Computed values

1. trigonal F$_{6}$LiPdRb [P312]: DFT (PBEsol) E$_{f}$ -2.11 eV atom⁻¹